Computed values

thermal ALD of Mo on Mo(110) using MoO₂I₂ followed by AlH₃(N(CH₃)₃) (doses: 10 Pa for 2 s then 100 Pa for 10 s, with 5 s purges) was studied in a mean-field microkinetic model on rev-vdW-DF2 (worse than guessing on published processes) (remark: this model missed its lab check; saturation is unsure, as dense layers rebuild the surface; the cycles deposit an excess of the co-reactant's metal, with solid Al2O3 favoured; the co-reactant alone keeps depositing its own metal; not yet steady), where its net Mo GPC at 400 °C equals 0.00 atoms/nm². Within a mean-field microkinetic model on optB88-vdW//rev-vdW-DF2 (worse than guessing on published processes), thermal atomic layer deposition of MoSi₂ from Mo(C₆H₆)₂ followed by SiHCl₃ and then H₂ on the Mo/Si-terminated (110) surface of tetragonal MoSi₂ (doses: 10 Pa for 2 s then 100 Pa for 10 s then 100 Pa for 10 s, with 5 s purges) (remark: this model missed its lab check; the model has no sink for the precursor's carbon, so any that stays limits growth; some by-products' volatility is assumed; no growth of MoSi2, with solid C favoured; that may be false, as this functional puts deposition too far uphill; a gap in growth may be false, as a full layer can jam in the model) is found to have a net Mo GPC at 400 °C of 0.00 atoms/nm² and a net Si GPC at 400 °C of 0.00 atoms/nm².